Simulation summary

Ru2FeSi (space group Fm-3m) / DFT (r2SCAN) / formation energy -0.46 eV per atom
cubic ReCrLa₂N₆ (space group Fm3̄m, No. 225) / DFT (r2SCAN) / formation energy -0.85 eV per atom
SrEu(CO3)2 (space group P3m1) / DFT (r2SCAN) / formation energy -2.39 eV per atom
orthorhombic Hf₂LaRbO₆ (space group Pmc2₁, No. 26) / r2SCAN+rVV10 / formation energy -3.60 eV per atom